- tetragonal Hf-Ni-Rh compound Hf<sub>2</sub>NiRh (P4/mmm, #123): RPA@r2SCAN formation energy from the elements -0.61 eV atom⁻¹
- orthorhombic AuBiOS (Cmme, #67): GAM formation energy from the elements -0.51 eV atom⁻¹
- orthorhombic PbGe<sub>3</sub>S<sub>4</sub> (Pmmm, #47): DFT (r2SCAN) (remark: doubtful: it includes the strain energy of another functional's geometry) formation energy from the elements -0.25 eV atom⁻¹
- trigonal Sc<sub>2</sub>CI<sub>2</sub> (P-3m1, #164): DFT (LDA) (remark: doubtful: it includes the strain energy of another functional's geometry) formation energy from the elements -1.20 eV atom⁻¹
- trigonal Au-Ni-In compound Au<sub>3</sub>NiIn<sub>2</sub> (P3m1, #156): DFT (r2SCAN) (remark: doubtful: it includes the strain energy of another functional's geometry) formation energy from the elements 0.02 eV atom⁻¹
- tetragonal Ru-Ag compound Ru<sub>8</sub>Ag (I4/mmm, #139): DFT-PBEsol formation energy from the elements 0.57 eV atom⁻¹
- PbIrF6 (R-3): SevenNet-l3i5 (machine-learned potential) (remark: doubtful: it relaxed to a cell whose proportions differ from the given one's by over 8%) formation energy from the elements -1.90 eV atom⁻¹
- SnC2N2Te2 (P-1): LAK (remark: doubtful: it includes the strain energy of another functional's geometry) formation energy from the elements 0.32 eV atom⁻¹
- L21 TiRu<sub>2</sub>Al: SevenNet-0 (machine-learned potential) formation energy from the elements -0.82 eV atom⁻¹
- MoW6 (C2/m): DFT-PBEsol formation energy from the elements 0.00 eV atom⁻¹
- trigonal CoGa<sub>2</sub>S<sub>4</sub> (cobalt thiogallate) (P-3m1, #164): r2SCAN+rVV10 formation energy from the elements -0.77 eV atom⁻¹
- Mn2CAs2O2 (C2/m): rev-vdW-DF2 formation energy from the elements -0.28 eV atom⁻¹